ordered Zr<sub>2</sub>Se<sub>0.5</sub>S<sub>0.5</sub> (No. 12) / DFT (LDA) / average DOS within approximately ±0.4 eV of the Fermi level 0.639 states/eV per atom
Ti<sub>3</sub>W<sub>2</sub>Al (No. 123) / r2SCAN+SOC / average DOS within approximately ±0.4 eV of the Fermi level 0.937 states/eV per atom
Al<sub>2</sub>InP<sub>3</sub> (No. 182), -2.4% isotropic strain within the (10-10) plane / DFT-r2SCAN / average DOS within approximately ±0.4 eV of the Fermi level 0.243 states/eV per atom / elastic strain energy 11.51 meV/atom / mean in-plane stress (negative in compression) -4.549 GPa
ordered TiS<sub>0.4</sub>Se<sub>1.2</sub>Te<sub>0.4</sub> (No. 156), +1% isotropic strain within the (0001) plane / r2SCAN+rVV10 / average DOS within approximately ±0.4 eV of the Fermi level 0.380 states/eV per atom / elastic strain energy 1.828 meV/atom / mean in-plane stress (negative in compression) 1.253 GPa
NiIn<sub>2</sub> (No. 225) / DFT-r2SCAN (remark: doubtful) / average DOS within approximately ±0.4 eV of the Fermi level 0.397 states/eV per atom
TaMnIr<sub>2</sub> (No. 123) / DFT-PBEsol / average DOS within approximately ±0.4 eV of the Fermi level 0.749 states/eV per atom / electron spin polarization in an energy window around E<sub>F</sub> -30.58 % / largest atomic spin magnetic moment 2.062 μ_B
Mg<sub>2</sub>CdSc<sub>6</sub>In<sub>3</sub> (No. 12), -1.2% isotropic strain within the (100) plane / DFT-r2SCAN / average DOS within approximately ±0.4 eV of the Fermi level 0.793 states/eV per atom / elastic strain energy 2.423 meV/atom / mean in-plane stress (negative in compression) -1.480 GPa
LaScSb (No. 129) / DFT-PBEsol / average DOS within approximately ±0.4 eV of the Fermi level 1.270 states/eV per atom / maximum zone-centre phonon frequency ω<sub>max</sub> of the modelled cell 235.0 cm-1